Simulation summary

r²SCAN gives a neutral missing Cu atom (VCu) (site 2 of 2) in CaPd₆Cu₆ in C2/m (26 atoms per supercell) an average nearest-neighbor outward relaxation at the defect site of -0.032 Å and a maximum atomic displacement in the host lattice of 0.076 Å.
r²SCAN gives neutral B in an interstitial position (Bᵢ) in Y₈PtSe₃S₄ in R3̄m (32 atoms per supercell) a maximum atomic displacement in the host lattice of 0.297 Å.
r²SCAN predicts that V₆IrAu in Pm3̄ has a formation enthalpy of -0.31 eV per atom.
SCAN+rVV10 predicts that a neutral Te vacancy (site 1 of 2) in Sb3Te2S in P-3m1 (48-atom cell) has a calculated highest occupied to lowest unoccupied eigenvalue gap of 0.091 eV.
DFT-LDA predicts that ordered SrPb₂Te₀.₅Se₂.₅ in C2/m (remark: doubtful: it includes the strain energy of another functional's geometry) has a mixing energy relative to SrPb₂Te₃ and SrPb₂Se₃ in the P3̄m1 structure of -2.642 meV atom⁻¹.
DFT-LDA predicts that MgLa₂MnO₆ in R3̄ has a calculated maximum gap around the Fermi energy of 1.821 eV and a calculated highest occupied to lowest unoccupied eigenvalue gap of 1.821 eV.
HSE gives the (111) surface of Pd2P in Fm-3m (16.3 Å film) a calculated energy band gap of 0.00 eV.
mBEEF gives Ge₂CSn₃Si₂ in Cm (remark: doubtful: the gap is so narrow that the bands may be crossed or inverted) a calculated energy band gap of 0.10 eV.
HISS gives a Ru dopant on a Sn site (RuSn) in L12 Pt₃Sn in Pm3̄m (substitution level 1/8) (remark: doubtful) a total spin magnetic moment of the cell of 6.654 μB.
MACE-MPA-0 (machine-learned potential) predicts that a (110)-oriented surface of ScHfZnIn in P4mm (4.5 Å thick layer) has a surface energy per unit area of 1.20 J/m2.
HISS gives a neutral missing Cu atom (VCu) in PtCu in I4₁/amd (32 atoms per supercell) an electronic density of states near the Fermi level (within about 0.4 eV) of 0.451 states/eV per atom.
MS-B86bl predicts that ordered Hf₀.₂₅Zr₀.₂₅Ti₀.₅Te₂ in C2/m (remark: doubtful) has an electronic density of states near the Fermi level (within about 0.4 eV) of 0.367 states/eV per atom.
HSE gives a Hf dopant on a Ti site (HfTi) (7-fold site) in Ti₅Se₄ in I4/m (substitution level 1/15) a substitution energy E_sub of 0.32 eV.
r²SCAN gives neutral H in an interstitial position (Hᵢ) in TaW₃N₄ in Pmm2 (32 atoms per supercell) a maximum atomic displacement in the host lattice of 0.207 Å.
SOGGA predicts that Ti₃Fe₄Ga in P4/mmm has a calculated energy band gap of 0.00 eV.
r²SCAN predicts that a neutral missing Mg atom (VMg) (next to 3 Ge, 1 Ir, 4 Mg and 3 Pd) in Mg₄IrPdGe₂ in P6̄m2 (32-atom cell, μ_i = μ_i(pure element)) has an E_form of 0.59 eV.